Calculated properties

DFT-PBE predicts that B2 RhAl (Pm-3m) has a volume of 13.6 Å³/atom.
DFT-PBEsol predicts that a (010) slab of FeNiB2 (iron nickel boride) (No. 38) (thickness t = 4.3 Å) has a surface energy of 3.38 J/m2.
DFT (LDA) predicts that a sheet of As2Se3 (R-3m) (3 layers) has an ionization potential of 5.37 eV.
HSE06@PBE predicts that a (11-20) slab of PbSiC2 (No. 160) (thickness t = 6.8 Å) (remark: doubtful: the step to a band edge, which was taken from another method's bands, may not hold here) has a calculated smallest direct gap of 0.445 eV.
DFT-PBE gives ordered GaSb0.25P0.75 (No. 215) a transverse speed of sound in a polycrystal of 3.111 km/s and an elastic Debye temperature of 361.0 K.
SevenNet-0 (machine-learned potential) predicts that K2LaScNb4O12 (I4/mmm) has a highest zone-centre vibration of the computed cell of 759.1 cm⁻¹.
r²SCAN+D4 predicts that Bi8O8TeSe3 (No. 12) has an electron effective mass of 0.18 m_e.
DFT (LDA) gives 2H-VS2 (P63/mmc) a magnetic moment of 0.19 μB/atom.
DFT-r2SCAN predicts that TaGe2 (P6222) has a density of states within about 0.2 eV of the Fermi level of 0.344 states/eV per atom.
optB88-vdW gives a 2D sheet of TaMoSe4 (tantalum molybdenum selenide) (remark: doubtful) a density of states within about 0.4 eV of the Fermi level of 0.513 states/eV per atom.
DFT-PBE predicts that Sn substituting for As (Sn_As) in zinc-blende GaAs (No. 216) (substitution level 1/16) has a lattice constant a of 5.798 Å, a mean distance from the doped site to its 4 nearest neighbours of 2.600 Å and a change in volume per atom of 1.562 %.
DFT-r2SCAN gives Hf substituting for Ti in TiAlAs (Fdd2) (under +2.4% of biaxial strain in the (001) plane (on the ordered crystal's own axes), 1 in 8) a density of states within about 0.4 eV of the Fermi level of 0.347 states/eV per atom.
DFT-PBEsol predicts that a neutral In vacancy (V_In) in Sc2InN3 (scandium indium nitride) (No. 71) (cell size N_atoms = 30) has a mean outward shift of the defect site's first shell of neighbours of 0.092 Å and a largest shift of a host atom of 0.123 Å.
DFT-PBE predicts that a neutral P vacancy (V_P) in ordered GaP0.25As0.75 (No. 160) (pure-element reservoirs, 32-atom supercell) (remark: doubtful) has a formation energy of 2.87 eV.
DFT (LDA) predicts that the (010) surface of CaHfSi2 (Amm2) (10.0 Å film) has a work function of 3.82 eV.
DFT-r2SCAN gives Cu substituting for Ni (Cu_Ni) in CaF2-type NiSi2 (substitution level 1/8) a density of states within about 0.4 eV of the Fermi level of 0.287 states/eV per atom.
DFT-HSE06 gives ScInGaN3 (Imm2) (under -2.4% of biaxial strain in the (001) plane ({001} on the underlying tetragonal axes)) a calculated widest gap near the Fermi level of 2.201 eV and a calculated gap between filled and empty levels of 2.201 eV.
DFT-HSE06 gives a neutral Sn vacancy (10-fold site) in Zr2IrAuSn2 (R3m) (24-atom cell) a calculated widest gap near the Fermi level of 0.516 eV and a calculated gap between filled and empty levels of 0.083 eV.
DFT-PBE gives a (110) film of NiAl (about 14 Å thick, with Ti for the outermost Al) a density of states within about 0.2 eV of the Fermi level of 0.547 states/eV per atom.
DFT-PBEsol gives the (100) surface of Bi2O2Se (I4/mmm) (7.7 Å film) an ionization potential of 4.90 eV. In the lab, Bi2O2Se (I4/mmm) shows an ionisation energy of 5.1 eV (n-type, valence band level).
DFT (LDA) predicts that Sb substituting for Se (Sb_Se) (site 3 of 3) in ordered CdSe0.5Te0.5 (No. 8) (16.7% Sb doping) has a calculated gap between filled and empty levels of 0.000 eV.
DFT-PBEsol gives a (100) slab of rutile GeO2 (No. 136) (thickness t = 6.6 Å) an ionization potential of 8.48 eV.
DFT-PBEsol predicts that a neutral La vacancy (V_La) in Ba2LaNbO6 (barium lanthanum niobium oxide) (No. 12) (cell size N_atoms = 40) has a calculated widest gap near the Fermi level of 2.689 eV and a calculated gap between filled and empty levels of 0.000 eV.
DFT-r2SCAN gives intermetallic CoNiAl2 (No. 123) a volume of 11.5 Å³/atom.
DFT (LDA) predicts that Pb2Ge2SeS2Te3 (Cm) (remark: doubtful: the cell and its end members may not have kept one structure) has an energy of mixing from Pb2Ge2Se3Te3 and Pb2Ge2S3Te3 in the Cm structure of 4.831 meV/atom.
DFT-PBEsol predicts that the (100) surface of HfVO4 (Cmmm) (6.5 Å film) has an ionization potential of 6.09 eV.
DFT-PBEsol predicts that Li4Zn4SbP3 (P-43m) has a density of 4.207 g/cm³, a mean distance to the nearest neighbour of 2.505 Å, a lattice constant a of 5.838 Å, a mean distance from P to its 8 nearest neighbours of 2.496 Å and a mean distance from Sb to its 8 nearest neighbours of 2.629 Å.
DFT-PBEsol gives the (010) surface of AlTaO4 (C2/c) (5.0 Å film) an ionization potential of 6.79 eV.
DFT-PBEsol predicts that Si substituting for N (Si_N) (next to 4 Al and 2 Sc) in ordered Sc0.6Al0.4N (No. 12) (substitution level 1/15) has a substitution energy of 7.36 eV.
DFT-PBE gives a (0001) slab of intermetallic MoPb2 (No. 180) (thickness t = 12.6 Å) a work function of 4.15 eV.
optB86b-vdW predicts that a 2D sheet of 3R-MoS2 (thickness of 4 layers) has a calculated smallest direct gap of 1.541 eV.
DFT-r2SCAN predicts that a (0001) slab of D019 Ir3W (thickness t = 11.0 Å) has a mean distance to the nearest neighbour of 2.645 Å, a distance between the film's outermost nuclei of 8.737 Å and a shortest distance between two atoms of 2.607 Å.